monoclinic HgIn₄Te₃ in C2/m; r2SCAN+rVV10; theoretical energy band gap 0.0 eV
cubic ZrSb in P2₁3; r2SCAN+rVV10; shear modulus 64 GPa; elastic modulus 161 GPa
tetragonal Hf₄GaGe in I422; r2SCAN; unscreened plasma frequency ω_p from the r²SCAN functional 3.58 eV; ρ(300 K) for 8 nm × 8 nm wire from r2SCAN 27.8 μΩ-cm; electrical resistivity due to phonon scattering at 77 K, calculated with Ziman's formula and the r2SCAN functional 5.51 μΩ-cm; Drude relaxation time at 300 K (r2SCAN) 12.2 fs; phonon-limited temperature coefficient of resistivity α (r2SCAN, 300 K) 0.354 % per K; resistivity anisotropy ρ_max/ρ_min (r2SCAN) 2.24
monoclinic Cu₂CoSiO₅ in C2/m; HSE06, on the structure from r2SCAN+U, of the electrons alone, at long wavelengths; birefringence 0.077; optical index n 1.895
monoclinic Ca₂Si₂AsP₃ in C2; G0W0 with spin-orbit coupling; theoretical energy band gap 2.3 eV
rhombohedral CuAlP₂Se₆ in R3; vdW-DF-cx; atomic volume 22 Å³/atom
orthorhombic WCoB (013) in Pnma, non-spin-polarized; r2SCAN; E_surf 3.7 J/m2
trigonal VFe₃Al₂ in P3̄m1; r2SCAN; formation energy per atom -0.2 eV per atom
monoclinic Y₂ZrN₃ (101̄) in C2/m; r2SCAN; work function φ 1.6 eV
C14 Laves phase TiCr₂; Meep, on r2SCAN; ER of the wire-grid polarizer (WGP) at 365 nm 40.3 dB; WGP transmission T (λ = 365 nm) 65 %
tetragonal La₂PtO₄ in I4/mmm; HSE06; theoretical energy band gap 0.8 eV
cubic KB₆ (310) in Pm3̄m; r2SCAN; work function φ 3.5 eV
monoclinic Mg₃Nb₂O₈ (021) in C2/m; r2SCAN; E_surf 1.1 J/m2
tetragonal Hf₄RhHg in P4/mmm; the Boltzmann equation for a metal (r2SCAN, scaled by Ziman's formula, with PBEsol's spin-orbit correction); phonon-limited resistivity at 77 K from the Ziman formula (r2SCAN, including any spin-orbit correction) 6.71 μΩ-cm
Fe6Ti4O15 in P-1; r2SCAN+U; atomic volume 11 Å³/atom
monoclinic Ag₂CuTiO₄ in P2/m; Boltzmann equation in r2SCAN+U (remark: without scattering by spins); ratio of maximum to minimum directional lattice thermal conductivity at 300 K from the Boltzmann transport equation with r2SCAN+U 3.32; smallest principal value of the lattice thermal conductivity tensor at 300 K from the Boltzmann transport equation with r²SCAN+U 3.24 W m⁻¹ K⁻¹; isotropically averaged lattice contribution to the thermal conductivity at 300 K (DFT+U, r2SCAN functional) 8.10 W m⁻¹ K⁻¹